DFT results

r2SCAN molecular dynamics run on uncovered In0.5Ga0.5As(110) substrate, recoil ejection of As from the surface, kick 25° from the outward normal at a random open azimuth to the As atom, which has 2 As-In and 1 As-Ga bonds to the surface and is outermost, 1.46 nm² cell at 0 K, one trajectory after a recoil of 7.719 eV finished: peak retarding force on the recoiling arsenic atom = 3.23 eV/Å, height gained by the arsenic atom at the force maximum = 1.09 Å, polar ejection angle θ as the As clears the surface = 57 deg, lateral kinetic energy of the As atom as it clears the surface = 0.64 eV, kinetic energy in the slab upon escape of the arsenic atom = 0.51 eV, largest displacement of any substrate atom when the arsenic atom breaks free of the surface = 1.86 Å